PrPt₂ (No. 227) / HSE06, corrected for spin-orbit coupling / enthalpy of formation: -1.12 eV/atom